Simulation summary

According to SCAN, TiZrSn2S8 (titanium zirconium tin sulfide) in C2/m (remark: doubtful: it includes the strain energy of another functional's geometry) has an energy of mixing from TiSn3S8 and TiZr3S8 in the R-3m structure of 29.78 meV/atom.